Calculated properties

1. wurtzstannite copper cadmium germanium sulfide, inner-shell 3d5/2 electrons of Cd atoms: HSE06 electron binding energy with the valence band edge Ev taken as zero 402.45 eV
2. GeO (Pca21): r2SCAN and r2SCAN+rVV10 refractive index na (E ∥ a) 2.265, nb 2.254, refractive index nc (E ∥ c) 2.274 [experiment: GeO (amorphous): refractive index = 1.78]
3. monoclinic AgAlP2S6 (C2, no. 5): r2SCAN+rVV10 specific heat at constant volume at 298 K 0.544 J/g·K
4. tetragonal ScZrBi intermetallic (P4/nmm, no. 129): r2SCAN Tc using a Morel–Anderson pseudopotential μ* of 0.10 1.0 K, Tc using a Morel–Anderson pseudopotential μ* of 0.16 0.22 K